First-principles data

According to DFT (r2SCAN), the (210) surface plane of sillimanite (Al2SiO5) [Pnma] (outermost layer half a plane of AlO, subsurface half a plane of O, half a plane of O, half a plane of SiO2, half a plane of Al, half a plane of SiO2, half a plane of O, half a plane of O, AlO, Al, half a plane of AlO and O) has a shift of the outer O atoms toward the vacuum, relative to the slab midplane of -0.06 angstrom and a shift of the outer Al atoms toward the vacuum, relative to the slab midplane of -1.01 angstrom.